Within r²SCAN + spin-orbit coupling + Boltzmann transport with a constant mean free path, ScNiSn [P-62m] (r2SCAN structure) (remark: the same calculation in r2SCAN missed its lab check; so anisotropic that a polycrystal's value can lie far from the mean) is found to have an apparent carrier density from the size of the mean Hall coefficient at 295 K of 0.366 ×10²² cm⁻³.
Within LAK ΔSCF on r²SCAN geometries, an O atom (neighbours In at 2.04 Å (which has 5 O), In at 2.24 Å (5 O), In at 2.26 Å (6 O), In at 2.29 Å (7 O); 2.7 Å from the defect) at an O vacancy (charge 0; the missing O was bonded to 4 In; nearest metals In at 1.6 Å, In at 1.8 Å, In at 2.4 Å, In at 2.5 Å and In at 3.7 Å) in glassy In2O3 (remark: not checked against measurements; a learned potential made the glass) is found to have a core-level O 1s binding-energy shift (relative to its element's mean in the defect-free film) of 0.36 eV.
An O atom (bonded to 3 In and 1 Ga; 3.02 Å from the defect) at interstitial H (charge -1; as H on metal; nearest metals In at 1.9 Å, In at 2.0 Å, In at 2.4 Å, Ga at 2.7 Å and Ga at 3.2 Å) in amorphous In-Ga-O with In:Ga = 2:1 was studied in HSE06 on r²SCAN geometries (remark: such values missed their lab check; a learned potential made the glass; usually not the lowest form at this charge), where its quadrupole coupling C_Q of ¹⁷O equals 2.66 MHz.
the C54 TiSi2(001) / 4 atomic planes of Mo2N (fcc metal with ordered N in half of its octahedral holes)(001) / C54 TiSi2(001) junction (stack read upward, surface cells matched 7:8:7, imposed strain up to 2%, close-packed-row misorientation 14° at the first interface and 14° at the second, lattice constants increasing from a to c) was studied in DFT (PBEsol) (remark: the same calculation in r2SCAN missed its lab check; an idealized interface), where its work of adhesion (between the Mo2N and the upper TiSi2) equals 3.34 J/m².
the reaction SiBr* + H* → HBr* + Si* on Si-terminated C49-TiSi2(021) (axes a < c < b) was studied in harmonic transition-state theory on rev-vdW-DF2 (remark: this method missed its lab check on barriers), where its log10 of the forward rate constant in s⁻¹ (200 °C, per site at unit coverages) equals -3.2, its log10 of the forward rate constant in s⁻¹ (300 °C, per site at unit coverages) equals -0.3, its log10 of the forward rate constant in s⁻¹ (400 °C, per site at unit coverages) equals 1.7 and its log10 of the backward rate constant in s⁻¹ (300 °C, per site at unit coverages) equals 11.8.
Within rev-vdW-DF2//r²SCAN+rVV10, the etch step (*Ge)3GeH + HF(g) + NH3(g) → (*Ge)3GeF + H2(g) + NH3(g) (HF replacing H, with NH3 as the proton's relay) on H-covered Ge(111) with one adatom bound to each topmost Ge (1.25 nm² slab model) (remark: not checked against measurements) is found to have a co-adsorption energy of both molecules before reaction (negative if bound) of -0.85 eV, a reaction energy (from the separated reactants to the separated products) of -0.41 eV, a reaction energy (from the separated reactants to the adsorbed products, before desorption) of -0.68 eV and a desorption energy of both gaseous products of 0.27 eV.
A Zn atom (neighbours O at 1.90, 1.93 and 1.93 Å; H at 1.71 Å; nearest metal In at 2.95 Å; 1.71 Å from the defect) at an O vacancy holding one H (charge -1; as H on metal; the missing O was bonded to 2 In and 2 Zn; nearest metals Zn at 1.9 Å, In at 2.1 Å, In at 2.1 Å, Zn at 2.5 Å and In at 3.2 Å) in amorphous oxide with a metal composition of In:Ga:Zn = 5:1:6 was studied in HSE06 ΔSCF on r²SCAN geometries (remark: not checked against measurements; a learned potential made the glass; it may ionize in a larger cell; metals trap two of the electrons, and in HSE06 such forms are almost never as stable as charge +1; without the cell's charged background, about 0.2 eV higher per unit of positive charge), where its core-level Zn 2p binding-energy shift (relative to its element's mean in the defect-free film) equals 0.29 eV.
the gas-phase dissociation AlMe2(SMe) → AlMe2 + SMe was studied in ωB97M-V//ωB97X-D3(BJ) (remark: not checked against measurements), where its bond dissociation energy at 0 K equals 4.00 eV.
Within r²SCAN+rVV10, orthorhombic Pca2_1 HfO2 with Gd and Ge on 12.5% and 6.25% of the cation sites and compensating V_O on 3.12% of the O sites (zero stress, single Hf26Gd4Ge2O62 SQS, homogeneous polarization switching via Pbcm, O ions crossing the cation planes) (remark: includes an atom's hop to another site; 4f levels left out) is found to have a volume per cation site (at the transition state) of 33.21 Å³ and a calculated band gap (at the transition state) of 3.42 eV.
Within B2GP-PLYP-D3(BJ)//ωB97X-D3(BJ), the gas-phase dissociative electron attachment e⁻ + SnHMe3 → SnMe3 + H⁻ (remark: not checked against measurements) is found to have a thermochemical threshold energy at 0 K of 2.65 eV.
The reaction [C6H4N3]* + HfCl4 → Cl* + [C6H4N3]HfCl3 at a full inhibitor layer of benzotriazole (bound by benzotriazole + OH* → C6H4N3* + H2O; 2.1 per nm²), less one molecule per cell, on a-SiO2 with an OH site density of 4.1 sites/nm² (slab cell with a surface area of 1.45 nm²) was studied in r²SCAN+rVV10 (remark: not checked against measurements; one patch of a glass that a learned potential made; the reference layer relaxed to a lower form; the slab has a lower form), where its reaction energy (from the separated reactants to the adsorbed products) equals -0.19 eV and its reaction energy (from the separated reactants to the separated products) equals 0.69 eV.
polar orthorhombic (Pca21) ZrO2 ((001)-oriented layer strained biaxially by -2%, whole-crystal polarization flip by way of the tetragonal polymorph) was studied in r²SCAN+rVV10, where its volume per cation site (at the transition state) equals 33.04 Å³ and its calculated band gap (at the transition state) equals 4.70 eV.
Trimethylaluminium adsorbed on bare Ru(0001) surface (slab cell with a surface area of 1.01 nm²) was studied in rev-vdW-DF2//r²SCAN+rVV10 (remark: this method missed its lab check on desorption), where its molecular adsorption energy (negative if bound) equals -1.81 eV.
Ru(acac) adsorbed on Al-terminated RuAl(100) (acac: acetylacetonate) was studied in RPBE//rev-vdW-DF2 (remark: the same calculation in rev-vdW-DF2 missed its lab check), where its formation energy (against Ru(s), CH4(g), H2O(g) and H2(g)) equals 5.66 eV.
Within LAK on r²SCAN geometries, an O atom (bonded to 2 In and 1 Ga; 2.93 Å from the defect) at an O vacancy (charge 0; the missing O was bonded to 3 In and 1 Ga; nearest metals Ga at 1.7 Å, In at 2.0 Å, In at 2.5 Å, In at 2.7 Å and In at 3.2 Å) in amorphous In-Ga oxide (In:Ga = 1:1) (remark: such values missed their lab check; a learned potential made the glass; it may ionize in a larger cell) is found to have a quadrupole coupling C_Q of ¹⁷O of 4.91 MHz.
The etch step *Al + *NH2 + HF(g) + NH3(g) → *Al-F + NH3(g) + NH3(g) (HF turning NH2 into NH3, with NH3 as the proton's relay) on AlN(0001), with NH2 on three in four of the top Al atoms and NH3 on the rest (1.00 nm² cell) was studied in transition-state theory on RPBE//r²SCAN+rVV10 (remark: not checked against measurements; the polar slab has an unscreened field), where its log10 of the rate constant of crossing the barrier in s⁻¹ (from the adsorbed state, 25 °C) equals -22.5, its log10 of the rate constant of crossing the barrier in s⁻¹ (from the adsorbed state, 250 °C) equals -7.8 and its log10 of the rate constant of crossing the barrier in s⁻¹ (from the adsorbed state, 600 °C) equals 0.0.
An O atom (bonded to 2 Ga and 2 Zn; 2.95 Å from the defect) at interstitial H (charge -1; as a hydroxyl; nearest metals Ga at 2.4 Å, Zn at 2.5 Å, Zn at 2.5 Å, Zn at 2.6 Å and Zn at 3.0 Å) in amorphous Ga-Zn-O with Ga:Zn = 1:2 was studied in HSE06 on r²SCAN geometries (remark: such values missed their lab check; a learned potential made the glass; it may ionize in a larger cell; metals trap two of the electrons, and in HSE06 such forms are almost never as stable as charge +1), where its quadrupole coupling C_Q of ¹⁷O equals 2.47 MHz.
Vacancy-mediated cobalt diffusion in W2C [P-31m] (occupying the W lattice site, associated with a missing W atom) was studied in HSE06 on r²SCAN geometries (remark: not checked against measurements; a lower path may be missing; a hybrid on so coarse a k-mesh is unreliable in a metal; activation energies built on it missed their lab check), where its migration barrier (along [001]) equals 2.68 eV.
the gas-phase reaction NbI5 + NH3 → NbI4(NH2) + HI was studied in ωB97M-V, where its magnitude of the transition state's imaginary frequency equals 875 cm-1, its N-H distance in the transition state (breaking bond) equals 1.503 Å, its Nb-I distance in the transition state (breaking bond) equals 3.695 Å, its I-H distance in the transition state (forming bond) equals 1.770 Å and its Nb-N distance in the transition state (forming bond) equals 2.066 Å.
The reaction O-H* + Hf(NEtMe)4 → O-Hf(NEtMe)3* + HNEtMe (Hf(NEtMe)4 = tetrakis(ethylmethylamido)hafnium) on amorphous Al2O3 with 7.2 OH per nm² (2.22 nm² cell) was studied in r²SCAN+rVV10 (remark: one patch of a glass that a learned potential made; the slab has a lower form), where its length of the new Hf-O bond in the product equals 2.29 Å.
The reaction N-H* + Hf(NMe2)4 → N-Hf(NMe2)3* + HNMe2 (Hf(NMe2)4 = tetrakis(dimethylamido)hafnium) at a full inhibitor layer of butanoic acid (bound by nPrCOOH + NH2* → C4H7O2* + NH3; 4.3 per nm²) on amorphous Si3N4 film surface with NH2 and NH site densities of 4.3 and 4.3 nm⁻², respectively (in-plane cell area 1.16 nm², pressure of the gas 10 Pa) was studied in transition-state theory on ωB97M-V//r²SCAN+rVV10 (remark: not checked against measurements; from a constrained structure, not a true saddle; its edge-sharing tetrahedra may be unusually reactive; one patch of a glass that a learned potential made; the slab has a lower form; with estimated vibrations), where its log10 of the rate constant of the reaction from the adsorbed state in s⁻¹ (250 °C) equals -36.1.
MoO2Cl2 adsorbed on a full inhibitor layer of aniline (bound by aniline + OH* → C6H6N* + H2O; 2.7 per nm²) on a-TiO2 with an OH site density of 4.1 sites/nm² (slab cell with a surface area of 1.46 nm²) was studied in optB88-vdW//r²SCAN+rVV10 (remark: not checked against measurements; one patch of a glass that a learned potential made), where its molecular adsorption energy (negative if bound) equals -1.48 eV.
Within DFT (r2SCAN), missing O atom with Cl added, near the boundary of amorphous HfO2 on amorphous InGa3Zn2O8 (depth in a-InGa3Zn2O8 = 0.7 Å, relative to interface 1) (remark: one site in one model; includes a wider rearrangement of the stack; not checked against measurements) is found to have a binding energy (positive if bound) relative to a free Cl atom (charge +1 before and after) of 3.63 eV.
An O atom (bonded to 2 In, 1 Ga and 1 Zn; 2.55 Å from the defect) at interstitial H (charge +1; as a hydroxyl; nearest metals Zn at 2.2 Å, In at 2.6 Å, Ga at 2.7 Å, In at 2.8 Å and Ga at 2.9 Å) in glassy InGaZnO4 was studied in DFT (r2SCAN) (remark: not checked against measurements; a learned potential made the glass; without the cell's charged background, about 0.2 eV higher per unit of positive charge; with the core hole its sign may differ), where its initial-state O 1s binding-energy shift (relative to its element's mean in the defect-free film) equals 0.17 eV and its initial-state O 1s binding-energy shift (relative to the same atom without the defect) equals -0.20 eV.
Migration of the Ti_Ag–V_Ag pair in fcc Ag (path: the lowest for long-range travel) was studied in RPBE (remark: a rival form or path lies close; the same calculation in PBEsol missed its lab check), where its migration volume (positive if pressure raises the barrier) equals 2.1 Å³, its slope of the migration barrier with tensile biaxial strain in the (111) plane (minimum over orientations) equals -20 meV/%, its slope of the migration barrier with tensile biaxial strain in the (111) plane (maximum over orientations) equals -2 meV/%, its slope of the migration barrier with tensile strain under uniaxial stress along [100] (minimum over orientations) equals -51 meV/% and its slope of the migration barrier with tensile strain under uniaxial stress along [100] (maximum over orientations) equals 23 meV/%.
Within r²SCAN + Landauer transport, the asymmetric 40.5° grain boundary (5 -14 3)/(-5 -13 6) (Σ23) in bcc W (remark: this method missed its lab check) is found to have a specific resistance of 1.53 fΩ m², a mean electron reflection probability (incident from the (5 -14 3) grain) of 57.1 %, a mean electron reflection probability (incident from the (-5 -13 6) grain) of 56.1 % and a Landauer conductance per area of 0.3695 ×10¹⁵ S/m².
Within DFT (LDA), tetragonal (P42/nmc) HfO2 with N on 1.56% of the anion sites and F on 1.56% of the anion sites (stress-free, Hf32O62NF cell) (remark: not checked against measurements) is found to have a shortest edge of the pseudocubic cell of 5.009 Å, a middle edge of the pseudocubic cell of 5.009 Å and a longest edge of the pseudocubic cell of 5.105 Å.
the gas-phase reaction Ag(hfac)(OH2) → Ag(hfac) + H2O (hfac: hexafluoroacetylacetonato) was studied in PBE0-D3(BJ), where its Ag-O distance to the leaving ligand in the reactant equals 2.288 Å, its total Wiberg-Mayer bond order to the leaving ligand equals 0.19, its relaxed force constant of the bond that breaks equals 51 N/m, its Bader charge on the leaving ligand in the reactant equals 0.08 e and its electronic dissociation energy to unrelaxed fragments equals 73 kJ/mol.
gaseous Ni(CO)(N2)⁻ (doublet, anion of: carbonyl(dinitrogen)nickel) was studied in ωB97X-D3(BJ), where its Hirshfeld charge on the Ni atom equals -0.25 e, its Hirshfeld charge on the carbonyl ligand equals -0.35 e, its Hirshfeld charge on the dinitrogen ligand equals -0.40 e, its Hirshfeld spin population on the Ni atom equals 0.00, its Hirshfeld spin population on the carbonyl ligand equals 0.37 and its Hirshfeld spin population on the dinitrogen ligand equals 0.63.
the gas-phase reaction SiEtF3 → SiEtF2 + F was studied in a collision-limit estimate on ωB97M-V//PBE0-D3(BJ) (remark: not checked against measurements), where its log10 of an upper bound on the high-pressure rate constant in s⁻¹ (200 °C) equals -57.9, its log10 of an upper bound on the high-pressure rate constant in s⁻¹ (300 °C) equals -44.7 and its log10 of an upper bound on the high-pressure rate constant in s⁻¹ (400 °C) equals -35.5.
Within r²SCAN+rVV10, Pca2_1 ZrO2:Ta with 12.5% Ta and 3.12% charge-compensating vacancies, both on the cation sublattice (no applied stress, one SQS realization with cell contents Zr27Ta4O64) is found to have a mean static permittivity (at fixed strain) of 26.4, a static permittivity along the long axis a (at fixed strain) of 22.3, a static permittivity along b (at fixed strain) of 28.0 and a static permittivity along the polar axis c (at fixed strain) of 28.8.
An O atom (neighbours In at 2.08 Å (which has 5 O), In at 2.13 Å (6 O), In at 2.16 Å (5 O); 2.86 Å from the defect) at an O vacancy (charge 0; the missing O was bonded to 2 In and 2 Zn; nearest metals Zn at 1.6 Å, Zn at 1.9 Å, In at 2.1 Å, In at 2.5 Å and Ga at 3.4 Å) in amorphous oxide with a metal composition of In:Ga:Zn = 2:1:1 was studied in DFT (r2SCAN) (remark: such values missed their lab check; a learned potential made the glass), where its quadrupole coupling C_Q of ¹⁷O equals 4.22 MHz and its field-gradient asymmetry η equals 0.70.